| compound | symmetry | case | functional | remark | result |
|---|---|---|---|---|---|
| 4H-silicon carbide | P63mc | defect pair of Si-site Ti and an interstitial N atom, 4H polytype, charge 0, spin 1/2, on the quasi-cubic site of Si, about Cs symmetry, nucleus: Ti with 1 N at 1.92 Å and 4 C at 2.01 to 2.06 Å, part of the defect, 1.92 Å from the atom with the most spin | HSE06 hybrid DFT | not checked against measurements | CQ(⁴⁷Ti) -50.4 MHz; EFG asymmetry parameter η 0.01 |
| rutile titanium dioxide | - | Ti-site Cr, charge +1, spin 1/2, about C1 symmetry, nucleus: Ti with 6 O at 1.90 to 2.01 Å, 2.94 Å from the atom with the most spin | HSE06 hybrid DFT | not checked against measurements | CQ(⁴⁷Ti) -25.4 MHz; EFG asymmetry parameter η 0.25 |
| orthorhombic hafnium oxide | Pca21 | defect pair of Hf-site Sc and Hf-site Ti, charge 0, spin 1/2, about C1 symmetry, nucleus: Ti with 7 O at 1.98 to 2.28 Å, part of the defect, 2.03 Å from the atom with the most spin | HSE06 hybrid DFT | not checked against measurements; a lower, rearranged state exists; the electron may be partly the host's own | CQ(⁴⁷Ti) 22.5 MHz; EFG asymmetry parameter η 0.76 |
| w-aluminum nitride | - | defect pair of N-site O and Al-site Ti, charge -1, spin 3/2, about C1 symmetry, nucleus: Ti with 3 N at 2.06 to 2.21 Å and 1 O at 2.16 Å, part of the defect and with the most spin | DD-PBE0 on HSE06 geometries | not checked against measurements | CQ(⁴⁷Ti) -26.4 MHz |
| ZB gallium arsenide | - | Ga-site Ti, charge 0, spin 1/2, about D2d symmetry, nucleus: Ti with 4 As at 2.51 to 2.52 Å, part of the defect and with the most spin | r2SCAN on HSE06 geometries | not checked against measurements | CQ(⁴⁷Ti) 31.2 MHz |
| tetragonal strontium titanate | I4/mcm | Ti-site Pt, charge +1, spin 1/2, about C1 symmetry, nucleus: Ti with 6 O at 1.84 to 2.07 Å, 3.98 Å from the atom with the most spin | PBEsol on HSE06 geometries | not checked against measurements; some of the distortion may be the host's own | CQ(⁴⁷Ti) 7.84 MHz |
| tetragonal hafnium silicate | I41/amd | Hf-site Ti, charge -2, spin 1, about Cs symmetry, nucleus: Ti with 8 O at 2.12 to 2.71 Å, part of the defect and with the most spin | r2SCAN on HSE06 geometries | not checked against measurements | CQ(⁴⁷Ti) -40.8 MHz |
| MgO | Fm-3m | F on O's site next to Ti on Mg's site, charge +1, spin 1, about C4v symmetry, nucleus: Ti with 5 O at 2.13 to 2.16 Å and 1 F at 2.24 Å, part of the defect and with the most spin | HSE06 hybrid DFT | not checked against measurements | CQ(⁴⁷Ti) -13.9 MHz; EFG asymmetry parameter η 0.00 |
| ordered Hf0.5Zr0.5O2 | Pc | defect pair of Zr-site La and Hf-site Ti, polar orthorhombic phase, Hf and Zr in alternate (001) planes, charge 0, spin 1/2, about C1 symmetry, nucleus: Ti with 7 O at 1.82 to 2.59 Å, part of the defect, 2.59 Å from the atom with the most spin | r2SCAN on HSE06 geometries | not checked against measurements; a lower, rearranged state exists | CQ(⁴⁷Ti) -24.1 MHz |
| β-silicon nitride | - | defect pair of Si-site C and Si-site Ti, charge -3, spin 1/2, about C1 symmetry, nucleus: Ti with 4 N at 1.91 to 2.07 Å, part of the defect and with the most spin | HSE06 hybrid DFT | not checked against measurements; the sign means little, as η is near 1 | CQ(⁴⁷Ti) 30.5 MHz; EFG asymmetry parameter η 0.91 |